Calculated properties

[r2SCAN meta-GGA] As dangling bond (backed by three Ga) with added OH near the interface of HfO2 on GaAs(110), interface 2: lower (110) face of GaAs abutting HfO2, 1.1 Å into GaAs (remark: one site in one model; shallow levels aren't counted; a lower structure may be missing; the passivant doesn't stay bonded at the defect; the defect moves or rebonds away from this site; its depth differs with its charge): charge state with minimum formation energy at the GaAs VBM = -1 e, q(E_F = E_CBM), GaAs = -2 e
[HSE06 hybrid DFT] an As vacancy near the interface of Al2O3 on As-terminated GaAs(001), 6.5 Å into the GaAs from interface 1, the upper As-terminated (001) face of GaAs against Al2O3, at a site bonded to 4 Ga (remark: one site in one model; shallow levels aren't counted; the defect moves or rebonds away from this site): charge state with minimum formation energy at the GaAs VBM = 1 e, q(E_F = E_CBM), GaAs = -3 e